Computed values

InGa3Al2P6 (P3m1) by MACE-MPA-0 (machine-learned potential) -> lowest optical phonon at the zone centre (negative if imaginary) 43.67 cm⁻¹
FeSi2 (P4/mmm), +2% uniaxial strain along [001], other dimensions held by HSE06 (remark: without LO-TO splitting) -> highest zone-center phonon frequency 541 cm-1